Relaxed structures from a DFT study of interstitial H in amorphous In-W oxide (In:W = 5:1)

They can include metastable forms and reference structures, such as a clean host or a free molecule. Learned potentials proposed many of the starting structures, and made any amorphous part.

A periodic cell (HIn50O105W10, charge -1), relaxed in HSE06:
166
Lattice="13.1703 0 0 0 13.1703 0 0 0 13.1703" pbc="T T T"
In 0.894 4.002 0.241
O 4.367 2.387 0.344
In 2.603 6.757 0.414
O 7.299 10.282 0.547
O 2.722 0.015 0.585
O 6.575 0.65 0.571
O 4.574 7.065 0.748
In 6.05 8.599 0.706
In 3.161 10.915 0.679
O 11.194 6.19 0.824
O 0.729 5.979 0.937
O 10.126 8.99 0.908
In 10.319 3.309 0.998
In 9.205 6.893 1.08
In 6.177 11.853 1.4
O 8.907 4.676 1.576
O 2.019 2.962 1.673
O 12.316 3.682 1.676
O 7.154 7.145 1.687
O 2.2 8.333 1.739
O 0.203 0.6 1.775
O 6.196 4.273 1.752
O 4.861 10.104 1.824
O 1.417 10.748 1.788
In 5.627 2.134 1.927
O 10.368 1.651 2.195
O 11.485 10.973 2.245
O 12.687 8.562 2.302
O 3.309 5.181 2.373
In 12.427 5.771 2.448
In 5.352 6.066 2.463
O 4.779 0.078 2.63
In 2.728 0.9 2.596
W 10.979 9.304 2.654
O 9.999 7.536 2.91
In 0.067 12.009 2.931
In 12.334 1.982 3.046
O 7.28 2.203 3.146
W 1.289 9.049 3.103
O 9.129 10.097 3.062
O 7.374 12.425 3.147
In 8.849 0.85 3.268
W 2.454 3.899 3.283
In 7.74 4.218 3.302
O 4.023 2.563 3.38
O 0.94 4.791 3.643
O 1.366 2.215 3.924
O 2.897 9.701 3.904
O 4.967 7.353 3.999
In 4.878 9.378 4.051
O 1.995 12.817 4.087
O 6.743 10.119 4.233
O 0.535 10.413 4.206
O 12.392 0.206 4.293
O 1.113 7.75 4.331
O 6.051 4.941 4.374
O 11.944 5.923 4.417
O 11.219 9.238 4.417
W 8.335 10.977 4.389
O 9.64 12.347 4.365
In 5.667 12.983 4.52
O 11.649 3.001 4.709
O 9.076 4.794 4.745
In 10.042 6.583 4.678
O 3.098 4.199 5.034
O 9.173 1.566 5.179
In 5.06 3.322 5.213
In 2.492 11.199 5.312
O 4.565 11.437 5.396
In 0.933 0.937 5.533
In 12.956 4.356 5.491
O 5.855 1.516 5.69
O 8.976 10.225 5.835
In 5.269 6.607 5.909
O 7.16 12.21 5.913
In 10.934 13.132 5.87
In 9.902 3.311 5.973
O 9.915 7.653 6.337
O 5.109 8.859 6.281
In 1.09 7.735 6.431
In 10.845 9.508 6.528
In 7.723 1.067 6.724
O 1.169 3.133 6.705
O 11.741 11.337 6.721
O 3.129 6.862 6.77
O 1.976 9.636 6.764
O 12.536 0.849 6.875
O 4.905 4.623 6.939
O 0.497 5.811 6.919
O 1.731 12.449 6.879
O 7.067 6.406 7.033
In 5.949 10.725 6.96
In 2.613 4.783 7.086
O 8.133 3.15 7.201
O 11.501 3.905 7.24
O 9.661 0.587 7.44
O 12.63 8.793 7.602
In 0.351 10.842 7.589
In 8.49 7.707 7.767
In 3.686 8.768 7.845
In 6.831 4.519 7.948
O 7.465 9.669 8.02
O 3.958 1.251 8.235
In 12.935 2.312 8.151
In 12.121 5.447 8.433
O 6.539 0.495 8.533
O 9.924 9.314 8.628
O 4.434 10.672 8.581
O 10.275 6.49 8.796
In 2.495 12.855 8.838
O 5.366 7.838 8.986
O 5.864 3.035 9.171
O 2.609 4.671 9.201
O 1.301 1.309 9.265
O 8.812 11.845 9.316
In 10.054 0.416 9.364
W 5.288 1.394 9.408
O 2.495 8.056 9.4
In 11.531 8.235 9.492
O 1.246 11.159 9.458
O 13.098 3.818 9.65
O 13.072 6.726 9.716
W 8.317 10.216 9.659
O 11.52 1.893 9.826
H 4.312 5.349 9.773
O 7.247 5.524 9.834
O 11.619 12.216 9.818
O 7.933 7.909 9.884
In 2.035 2.931 10.248
In 1.871 6.26 10.315
W 6.239 7.08 10.266
O 4.07 12.968 10.343
O 4.7 5.812 10.539
O 6.753 10.544 10.492
O 10.302 4.255 10.642
In 9.368 6.253 10.667
In 1.682 9.383 10.697
In 4.757 11 10.729
O 8.782 1.187 10.758
O 12.699 9.651 10.85
O 3.943 2.369 10.879
W 11.72 3.319 11.047
O 9.309 9.857 11.134
O 6.24 1.011 11.235
W 12.341 11.406 11.195
O 10.938 7.476 11.354
O 5.975 7.968 11.76
O 12.616 4.702 11.948
O 3.169 10.123 11.85
O 0.548 12.286 11.883
O 0.817 2.429 11.974
O 1.33 7.568 11.961
In 4.599 4.022 12.135
O 2.575 4.93 12.186
W 7.85 0.975 12.279
In 4.374 0.663 12.42
O 8.387 6.136 12.434
O 11.236 2.387 12.494
In 12.492 6.793 12.487
O 11.172 11.431 12.471
O 4.888 11.828 12.803
O 8.712 12.688 12.828
O 8.353 2.546 13.031
In 0.899 0.741 13.087
In 7.192 4.562 13.069
In 9.219 10.553 13.069

A periodic cell (HIn50O105W10, charge -1), relaxed in r2SCAN:
166
Lattice="13.1703 0 0 0 13.1703 0 0 0 13.1703" pbc="T T T"
O 7.532 0.327 0.135
In 7.486 4.567 0.116
In 0.92 3.986 0.236
O 4.309 2.12 0.308
O 2.576 13.025 0.338
In 2.56 6.84 0.379
O 7.389 10.28 0.485
In 6.054 8.617 0.617
O 11.053 5.906 0.783
O 0.643 6.002 0.847
In 3.175 10.906 0.752
O 4.474 7.29 0.902
O 10.236 8.835 0.933
In 10.476 3.518 0.96
O 5.59 4.495 0.953
In 9.181 6.895 1.192
In 6.288 11.943 1.205
O 2.053 2.978 1.675
O 12.428 3.682 1.719
O 7.122 7.195 1.705
O 0.365 0.584 1.77
O 8.837 4.725 1.804
O 4.988 10.148 1.842
In 5.406 2.576 1.976
O 1.543 10.515 1.955
O 10.431 1.778 2.133
O 2.082 7.909 2.119
O 7.385 2.271 2.247
O 11.725 10.821 2.24
O 4.889 0.151 2.282
In 2.725 0.914 2.295
In 5.354 6.078 2.442
O 3.311 5.173 2.457
In 12.434 5.892 2.461
O 12.672 8.268 2.466
W 11.085 9.22 2.733
In 0.276 11.937 2.932
In 8.799 0.896 2.957
In 12.346 1.949 3.049
O 9.985 7.53 3.017
O 7.405 12.374 3.006
O 9.252 10.2 3.06
W 2.348 3.93 3.329
O 3.866 2.453 3.403
W 1.374 8.888 3.415
In 8.001 3.835 3.568
O 5.99 4.364 3.682
O 0.895 4.94 3.653
In 5.067 9.332 3.838
O 1.185 2.353 3.958
O 2.186 12.864 3.953
O 3.015 9.373 4.106
O 12.522 0.123 4.241
O 5.235 7.291 4.16
In 5.609 13.015 4.228
O 9.644 12.645 4.289
O 11.785 5.777 4.41
O 0.677 10.441 4.385
W 8.457 11.11 4.368
O 11.289 9.269 4.497
O 6.972 9.976 4.532
O 8.537 2.069 4.732
O 0.954 7.762 4.734
O 11.57 2.826 4.809
In 9.939 6.543 4.792
O 4.693 11.28 4.9
O 3.03 4.17 5.059
O 8.968 4.802 5.091
In 4.963 3.344 5.195
In 2.636 11.175 5.286
In 1.045 0.943 5.492
O 5.726 1.489 5.474
In 12.878 4.324 5.504
O 7.192 12.347 5.686
In 11.119 12.987 5.789
O 9.254 10.624 5.852
In 9.881 3.127 6.095
In 5.119 6.853 6.237
O 9.716 7.799 6.317
In 7.57 1.153 6.512
O 5 8.931 6.631
In 10.911 9.456 6.604
In 6.146 10.685 6.557
O 1.155 3.1 6.704
O 1.834 12.512 6.748
O 4.987 4.636 6.832
O 3.104 6.718 6.84
O 11.798 11.302 6.805
O 12.629 0.743 6.864
In 1.284 7.777 6.878
O 2.165 9.75 6.898
O 9.719 0.917 7.033
O 0.459 5.793 7.011
O 7.049 6.456 7.02
In 2.556 4.731 7.131
O 8.102 3.081 7.325
O 11.496 3.863 7.28
In 0.463 10.88 7.58
O 12.69 8.809 7.737
O 4.577 11.527 7.761
In 8.484 7.616 7.94
In 6.848 4.579 7.954
O 7.476 9.73 7.981
In 12.909 2.264 8.118
O 3.911 1.446 8.189
O 6.548 0.635 8.382
In 3.85 9.321 8.369
In 12.123 5.426 8.473
H 5.007 11.929 8.529
O 9.967 9.31 8.603
In 2.576 12.916 8.721
O 10.31 6.515 8.814
O 8.817 11.942 8.856
In 9.897 0.583 9.059
O 5.851 3.145 9.2
O 2.578 4.696 9.248
O 5.231 7.379 9.206
O 1.255 1.261 9.262
W 5.29 1.481 9.343
O 2.212 8.146 9.253
O 1.468 11.177 9.377
W 8.413 10.347 9.489
In 11.542 8.267 9.576
O 11.376 1.948 9.679
O 13.086 3.765 9.659
O 7.475 5.653 9.734
O 12.966 6.655 9.916
O 11.302 12.351 9.865
O 7.994 8.07 10.028
In 2.02 2.917 10.185
O 4.141 12.879 10.166
In 1.866 6.327 10.292
W 6.282 7.014 10.54
O 7.048 10.746 10.557
O 8.809 1.121 10.748
In 9.364 6.245 10.699
In 1.554 9.52 10.744
O 10.263 4.235 10.8
O 3.905 2.342 10.854
O 12.514 9.794 10.86
O 9.756 10.311 10.935
In 4.832 10.543 10.899
W 11.718 3.257 11.028
O 6.155 0.938 11.083
W 11.705 11.409 11.292
O 5.406 5.724 11.44
O 10.84 7.553 11.461
O 5.907 8.438 11.678
O 1.297 7.623 11.946
O 0.026 12.219 11.857
W 7.693 1.596 12.05
O 0.966 2.408 11.978
O 6.601 3.166 11.99
O 12.618 4.624 11.959
O 3.024 9.985 12.085
In 4.186 0.521 12.169
O 2.618 5.003 12.237
In 4.512 3.904 12.252
In 12.444 6.702 12.427
O 11.477 2.221 12.464
O 8.255 6.286 12.454
O 10.733 11.713 12.773
O 4.939 11.774 12.751
In 0.671 0.65 12.943
O 8.83 2.822 12.906
In 9.256 10.207 12.962

A periodic cell (HIn50O105W10, charge -1), relaxed in HSE06:
166
Lattice="13.1703 0 0 0 13.1703 0 0 0 13.1703" pbc="T T T"
O 7.458 0.336 0.103
In 7.505 4.562 0.108
In 0.924 3.969 0.231
O 4.371 2.092 0.271
O 2.603 13.035 0.345
In 2.578 6.813 0.357
O 7.38 10.276 0.5
In 6.066 8.589 0.653
O 11.108 6.014 0.815
In 3.177 10.911 0.755
O 0.682 5.96 0.878
O 4.484 7.257 0.924
In 10.439 3.367 0.967
O 5.627 4.462 0.973
O 10.203 8.866 0.957
In 9.208 6.886 1.201
In 6.273 11.93 1.21
O 2.063 2.972 1.676
O 12.381 3.653 1.697
O 7.14 7.155 1.7
O 0.368 0.573 1.767
O 8.892 4.68 1.776
O 4.989 10.135 1.839
O 1.527 10.56 1.933
In 5.426 2.53 1.952
O 2.073 7.99 2.016
O 10.445 1.672 2.153
O 4.88 0.117 2.304
In 2.714 0.896 2.329
O 7.39 2.251 2.294
O 11.674 10.846 2.266
In 12.438 5.829 2.448
O 12.669 8.338 2.45
O 3.332 5.153 2.521
In 5.372 6.062 2.46
W 11.073 9.233 2.736
In 0.241 11.939 2.93
In 8.794 0.879 3.014
O 9.958 7.563 3.027
O 7.398 12.369 3.022
In 12.358 1.936 3.06
O 9.233 10.219 3.099
W 2.367 3.896 3.331
W 1.371 8.917 3.34
O 3.892 2.446 3.372
In 8.013 3.844 3.558
O 6.026 4.394 3.711
O 0.892 4.861 3.651
In 5.058 9.347 3.842
O 1.222 2.285 3.94
O 3.008 9.41 4.04
O 2.168 12.839 3.959
O 5.235 7.313 4.166
In 5.609 12.997 4.245
O 12.504 0.116 4.253
O 0.67 10.428 4.348
O 11.81 5.801 4.388
W 8.439 11.107 4.402
O 9.615 12.641 4.357
O 11.274 9.264 4.494
O 1.001 7.755 4.635
O 6.947 9.991 4.556
O 8.556 2.09 4.745
O 11.57 2.849 4.786
In 9.972 6.567 4.786
O 4.677 11.281 4.935
O 9.012 4.82 5.044
O 3.031 4.1 5.067
In 4.985 3.353 5.185
In 2.616 11.166 5.269
O 5.754 1.502 5.435
In 1.027 0.916 5.486
In 12.863 4.332 5.495
O 7.178 12.343 5.713
In 11.115 12.989 5.82
O 9.234 10.589 5.864
In 9.876 3.153 6.085
In 5.116 6.857 6.235
O 9.756 7.778 6.341
In 7.57 1.17 6.515
In 10.916 9.463 6.6
In 6.136 10.684 6.588
O 1.123 3.14 6.699
O 5.005 8.922 6.679
O 1.817 12.499 6.745
O 4.997 4.664 6.799
O 3.084 6.715 6.827
In 1.266 7.774 6.759
O 11.812 11.303 6.812
O 12.622 0.781 6.854
O 2.153 9.73 6.869
O 0.434 5.819 6.959
O 9.709 0.919 7.062
In 2.532 4.737 7.115
O 7.038 6.473 7.055
O 8.087 3.113 7.291
O 11.482 3.883 7.262
In 0.472 10.851 7.587
O 12.705 8.81 7.696
O 4.565 11.483 7.802
In 8.499 7.614 7.941
In 6.834 4.588 7.957
O 7.495 9.744 8
O 3.882 1.485 8.127
In 12.899 2.295 8.11
O 6.504 0.688 8.358
In 12.116 5.448 8.433
In 3.824 9.344 8.365
O 9.992 9.311 8.615
H 4.934 11.877 8.602
In 2.532 12.958 8.709
O 10.313 6.521 8.82
O 8.836 11.934 8.899
In 9.897 0.593 9.081
O 1.246 1.315 9.247
O 5.793 3.176 9.17
O 2.524 4.72 9.234
W 5.231 1.514 9.3
O 5.237 7.359 9.267
O 2.26 8.208 9.315
O 1.488 11.183 9.363
W 8.442 10.336 9.497
In 11.568 8.269 9.568
O 11.359 1.983 9.672
O 13.056 3.787 9.651
O 7.479 5.654 9.749
O 12.99 6.684 9.819
O 11.298 12.375 9.912
O 8.013 8.057 10.028
O 4.102 13.003 10.115
In 2.004 2.949 10.205
In 1.849 6.371 10.24
W 6.308 6.992 10.562
O 7.106 10.709 10.587
O 8.786 1.119 10.748
In 9.383 6.275 10.704
O 3.891 2.387 10.838
O 10.258 4.262 10.798
In 1.558 9.551 10.772
O 12.531 9.815 10.846
O 6.133 0.974 11.041
W 11.701 3.292 11.014
O 9.789 10.297 10.957
In 4.88 10.397 10.954
W 11.693 11.407 11.309
O 10.899 7.533 11.44
O 5.446 5.725 11.479
O 5.948 8.421 11.716
O 12.627 4.635 11.949
O 1.286 7.575 11.938
O 0.006 12.212 11.889
W 7.65 1.588 12.022
O 0.966 2.39 11.993
O 6.615 3.185 11.963
In 4.202 0.506 12.139
O 3.013 9.938 12.131
In 4.53 3.893 12.259
O 2.647 4.972 12.272
O 11.45 2.254 12.435
O 8.299 6.269 12.466
In 12.464 6.702 12.47
O 4.931 11.754 12.736
O 10.725 11.712 12.782
O 8.795 2.788 12.91
In 0.708 0.629 12.95
In 9.24 10.225 12.97
